Computed values

We ran r2SCAN+rVV10 with HSE06 band edges on dysprosium substituting for cadmium in MgCdSe2 in R3m (in the growth that favours it most) and found that its formation energy with the Fermi level at midgap is 0.66 eV.
When N on S's site in Cu2MgSiS4 in Pmn21 (site 2a at 0 0.7 0.34, in the growth that favours it most) is calculated with r2SCAN with HSE06 band edges (remark: further charges may be stable), the formation energy with the Fermi level at midgap is 1.68 eV.
When an oxygen monovacancy in Ba2PtZrO6 in Fm-3m (in the growth that favours it most) is calculated with r2SCAN with HSE06 band edges (remark: further charges may be stable), the formation energy with the Fermi level at midgap is 1.79 eV.
When Tm on Th's site in ThNBr in P4/nmm (in the growth that favours it most) is calculated with r2SCAN+rVV10 with HSE06 band edges, the formation energy with the Fermi level at midgap is 0.63 eV.